First-principles data

GGA-PBEsol run on Zn₆Cr [I4/mmm, #139], Cd at the Zn position (site 1 of 2), site fraction 1/24 finished: density of states within about 0.4 eV of the Fermi energy = 0.451 states/eV per atom, spin polarisation in the vicinity of the Fermi level = -9.69 %, net μ_spin per cell = 0.732 μ_B, largest local magnetic moment (spin contribution) = 1.695 μ_B
DFT-LDA run on AgPt₂Mg₄ [R3̄m, #166], Cd at the Ag position, site fraction 1/4 finished: density of states within about 0.4 eV of the Fermi energy = 0.344 states/eV per atom
r²SCAN run on InFe₇N₂ [Fm3̄m, #225], O at the N position, site fraction 1/8 finished: density of states within about 0.4 eV of the Fermi energy = 0.693 states/eV per atom, spin polarisation in the vicinity of the Fermi level = -73.72 %, net μ_spin per cell = 69.06 μ_B, largest local magnetic moment (spin contribution) = 3.163 μ_B
rev-vdW-DF2 run on Pt₄HfSe₉Te [P3m1, #156] finished: density of states within about 0.4 eV of the Fermi energy = 0.246 states/eV per atom
AM05 run on PdAu2Sn3 [R-3c] finished: density of states within about 0.4 eV of the Fermi energy = 0.367 states/eV per atom
DFT-LDA run on Rh₁₁PtCr₄ [I4/mmm, #139] finished: density of states within about 0.4 eV of the Fermi energy = 1.056 states/eV per atom, spin polarisation in the vicinity of the Fermi level = 36.41 %, largest local magnetic moment (spin contribution) = 1.602 μ_B
GGA-PBEsol run on Zr3Zn4Se [I4/mcm], Mg substituting for Zn, 1 in 16 finished: density of states within about 0.4 eV of the Fermi energy = 0.498 states/eV per atom
optB88-vdW run on MAX-phase GaTi₂N finished: density of states within about 0.4 eV of the Fermi energy = 0.444 states/eV per atom
r²SCAN run on Sc₄AsTeSe₃ [Cm, #8] finished: density of states within about 0.4 eV of the Fermi energy = 0.353 states/eV per atom, arithmetic mean of the Voigt and Reuss shear moduli = 43.17 GPa, VRH-averaged elastic modulus E = 105.1 GPa, mixing enthalpy with respect to I4/m Sc₄AsSe₄ and I4/m Sc₄AsTe₄ = 23.50 meV per atom, Poisson's ratio (Voigt–Reuss–Hill average) = 0.218, longitudinal sound velocity v_l (polycrystalline) = 4.965 km s⁻¹
GGA-PBEsol run on Fe₂TiSr₃O₉ [P3̄m1, #164], neutral Sr-site vacancy (site 2 of 2), 45-atom supercell finished: density of states within about 0.4 eV of the Fermi energy = 0.281 states/eV per atom, spin polarisation in the vicinity of the Fermi level = -16.51 %, net μ_spin per cell = 17.84 μ_B, largest local magnetic moment (spin contribution) = 2.454 μ_B
r²SCAN run on Mo₇CuN₈ [P3m1, #156], near configuration finished: density of states within about 0.4 eV of the Fermi energy = 0.357 states/eV per atom, pair interaction energy (negative = attractive) = -0.391 eV
GGA-PBEsol run on Sc2Rh5B2Si [P4/mbm], Sb substituting for Si, 1 in 4 finished: density of states within about 0.4 eV of the Fermi energy = 0.266 states/eV per atom
BEEF-vdW run on Ni₃Mo₄ [P6/mmm, #191], Cu at the Ni position, doped with 8.33% copper finished: density of states within about 0.4 eV of the Fermi energy = 1.171 states/eV per atom
HSE run on Sn₂Cu₅Sc [P4/mmm, #123], Nb at the Sc position, site fraction 1/4 finished: density of states within about 0.4 eV of the Fermi energy = 0.236 states/eV per atom
r²SCAN run on Al₃CoRh₂ [P4/mmm, #123], neutral Rh-on-Co antisite defect, 24-atom supercell finished: density of states within about 0.4 eV of the Fermi energy = 0.231 states/eV per atom, spin polarisation in the vicinity of the Fermi level = 28.18 %, net μ_spin per cell = 1.552 μ_B, largest local magnetic moment (spin contribution) = 0.802 μ_B
HSE run on Ga₅AuLa [P4/mmm, #123] finished: density of states within about 0.4 eV of the Fermi energy = 0.317 states/eV per atom
HISS run on ZnAg₂Sr₂ [C2/m, #12] finished: density of states within about 0.4 eV of the Fermi energy = 0.465 states/eV per atom
r²SCAN run on GaZnBa [P6₃/mmc, #194], Sr at the Ba position, site fraction 1/8 finished: density of states within about 0.4 eV of the Fermi energy = 0.776 states/eV per atom
HSE run on RhRuCaC₂ [I4̄m2, #119] finished: density of states within about 0.4 eV of the Fermi energy = 0.229 states/eV per atom
optB88-vdW run on Al₉Cu₂Ni₂Pt₂ [P3̄m1, #164], Ga at the Al position (next to 6 Ni), site fraction 1/27 finished: density of states within about 0.4 eV of the Fermi energy = 0.213 states/eV per atom
GGA-PBEsol run on Ni₄PtFe₃ [Cmmm, #65] finished: density of states within about 0.4 eV of the Fermi energy = 0.836 states/eV per atom, spin polarisation in the vicinity of the Fermi level = -47.73 %, arithmetic mean of the Voigt and Reuss shear moduli = 96.99 GPa, VRH-averaged elastic modulus E = 254.2 GPa, highest Gamma-point phonon wavenumber of the calculated cell = 273.9 cm-1, largest local magnetic moment (spin contribution) = 2.814 μ_B
r2SCAN+SOC run on Ca2Pd3AuAs4 [P-4m2] finished: density of states within about 0.4 eV of the Fermi energy = 0.342 states/eV per atom
GGA-PBEsol run on CuY₂Mg₃ [R3̄m, #166] finished: density of states within about 0.4 eV of the Fermi energy = 0.957 states/eV per atom
BLYP run on Cu3InO6 [C2/m], Hg substituting for Cu (4-fold site), 1 in 9 finished: density of states within about 0.4 eV of the Fermi energy = 0.643 states/eV per atom
r2SCAN+SOC run on Cu₄La₂As₂P [C222₁, #20] finished: density of states within about 0.4 eV of the Fermi energy = 0.431 states/eV per atom
rMS-RPBEl run on GaAu₃Mg₄ [P4/mmm, #123], neutral Ga-site vacancy, 32-atom supercell finished: density of states within about 0.4 eV of the Fermi energy = 0.270 states/eV per atom
r²SCAN run on Sc₂PSb [C2/m, #12] finished: density of states within about 0.4 eV of the Fermi energy = 0.214 states/eV per atom, highest Gamma-point phonon wavenumber of the calculated cell = 296.0 cm-1
DFT-LDA run on VW₃S₇Se [P3m1, #156] finished: density of states within about 0.4 eV of the Fermi energy = 0.240 states/eV per atom, largest local magnetic moment (spin contribution) = 0.012 μ_B
r2SCAN+D3(BJ) run on Sb₃Se₄ [R3̄m, #166], neutral Se-site vacancy (3-fold site), 49-atom supercell finished: density of states within about 0.4 eV of the Fermi energy = 0.339 states/eV per atom
r2SCAN+SOC run on Sr2Ca2MgIn3 [R3m] finished: density of states within about 0.4 eV of the Fermi energy = 0.514 states/eV per atom
HSE run on InPt₅Ge [P4/mmm, #123], neutral Pt-site vacancy (12-fold site), 28-atom supercell finished: density of states within about 0.4 eV of the Fermi energy = 0.300 states/eV per atom
r2SCAN+SOC run on AlMoNbTi [P4mm, #99], Si at the Al position, site fraction 1/8 finished: density of states within about 0.4 eV of the Fermi energy = 0.522 states/eV per atom